Simulation summary

compound, system, method, ground-state q_Bader(Mo) [e], "Bader charge on Mo in the core-hole state, including the charge of the hole [e]"
pristine Mo(110), "surface Mo atom (bonded to 10 Mo, and to Hf of the adsorbate; 0.1 Å below the adsorbate-free surface's top heavy atom) beside intact adsorbed Hf(OEt)4, coverage 0.65 per nm²", r2SCAN on r2SCAN+rVV10 geometries, -0.32, -0.78